| Compound | Space group | Case | Method | Remark | Result |
|---|---|---|---|---|---|
| NbTaCN | #166 | +3.6% strain applied along the [0001] axis | r²SCAN | - | unit-cell parameter a 3.120 angstrom; length of lattice vector c 32.01 angstrom; ρ_calc 11.07 g/cc; mean nearest-neighbour distance 2.203 angstrom; minimum distance from Ta to its nearest neighbors 2.154 angstrom; maximum first-shell bond length around tantalum 2.319 angstrom |
| Sn2Pb2SSe3 | P3m1 | at 4.5 GPa | GW (G₀W₀@HSE06) | - | theoretical direct band gap 0.792 eV |
| C2H6Se6 | #14 | under 6 GPa | MACE-MPA-0+D3(BJ) (machine-learned potential) | - | volume per atom 14 A^3/atom |
| CsLaTe2 | P63/mmc | - | r²SCAN | - | electron band mass 0.58 m_e |
| CsCl-type CsBr | Pm-3m | -0.8% biaxial strain in the (110) plane | vdW-DF2 | - | elastic strain energy 0.511 meV per atom; average of the two in-plane principal stresses (tension taken as positive) -0.243 GPa |
| ErNiAs | F-43m | - | PET-OMat-S (machine-learned potential) | - | volume per atom 18 A^3/atom |
| caesium hexafluoroiridate(IV) | #164 | - | GGA-PBEsol | - | bulk modulus B_0 22 GPa |
| RuTeCl | #2 | - | r²SCAN+rVV10 | - | volume per atom 22 A^3/atom |
| InGaPAs | #25 | - | HSE | - | theoretical VBM–CBM gap 1.1 eV |
| PdPt2Si4 | R-3m | -1.6% biaxial strain in the (0001) plane | v2-sregTM | - | near-Fermi-level density of states (DOS, window half-width ≈ 0.2 eV) 0.336 states/eV per atom |
| InSc2YC | #123 | - | MACE-MPA-0 (machine-learned potential) | without LO-TO splitting | ω_max(Γ) 356 cm⁻¹ |
| NiSrSi2 | #63 | at the lattice parameters of SrNiGe2 | GGA-PBEsol | - | near-Fermi-level density of states (DOS, window half-width ≈ 0.2 eV) 0.508 states/eV per atom |
| Ta2BaSe2S4 | #8 | - | r²SCAN0 | - | theoretical VBM–CBM gap 2.6 eV |
| Al3Ga4P2As5 | #160 | - | r²SCAN | - | volume per atom 22 A^3/atom |
| AuSmGe | #36 | - | GGA-PBEsol | - | near-Fermi-level density of states (DOS, window half-width ≈ 0.4 eV) 2.578 states/eV per atom; maximum local spin moment 5.530 Bohr magnetons |
| Ru3CuGa4 | R-3m | at 12 GPa | r²SCAN | - | near-Fermi-level density of states (DOS, window half-width ≈ 0.2 eV) 0.231 states/eV per atom |